DFT results

orthorhombic CdSO4 (cadmium sulfate) in Cmcm | DFT (r2SCAN) | energy above the convex hull: 0.0 meV atom⁻¹ | crystal binding energy relative to isolated atoms: 4.10 eV/atom | calculated density: 4.39 g/cc; vs experimental value: CdSO4 (orthorhombic, Pmn21): density 4.691 g/cm³